Simulation summary

Interstitial W (W_i) in hexagonal Al5W (P6322) was studied in r²SCAN (remark: this method missed its lab check on diffusion in compounds; its lowest form is W on Al's site plus Al interstitial; a lower path may exist; may depend on the cell's size), where its saddle-point energy relative to the unreconstructed defect, along c equals 0.48 eV.